Calculated properties

| Crystal | Space group | Functional | Result |
|---|---|---|---|
| scandium titanium silicide Sc$_2$Ti$_3$Si$_3$ | P6$_3$/mcm | PBE | density 3.86 g/cm³; cohesive energy 5.36 eV/atom; states at Fermi level 0.51 per eV per atom |
| Fe2(NH2)F5 | C2 | r2SCAN+U | density 3.49 g/cm³; energy above competing phases 86 meV/atom |
| molybdenum iron boride MoFeB | Pnma | r²SCAN | density 8.57 g/cm³; energy above competing phases 44 meV/atom; cohesive energy 5.83 eV/atom; states at Fermi level 0.50 per eV per atom |
| B1 Bi1 Lu3 | Pm-3m | r²SCAN | density 10.58 g/cm³; cohesive energy 4.84 eV/atom; states at Fermi level 0.47 per eV per atom |
| Cl3 Cs1 F1 Fe1 | Pmma | r2SCAN+U | density 3.46 g/cm³ |
| NaNbS2 | P-6m2 | r2SCAN+rVV10 | density 4.21 g/cm³; energy above competing phases 24 meV/atom; cohesive energy 4.94 eV/atom |
| (PH2Cl)(PCl3)(POCl3)·H2O | P1 | r2SCAN+D4 | density 1.73 g/cm³; energy above competing phases 79 meV/atom |
| Cu2MnO4 | Pmmn | r²SCAN | density 5.53 g/cm³; energy above competing phases 67 meV/atom; cohesive energy 4.43 eV/atom |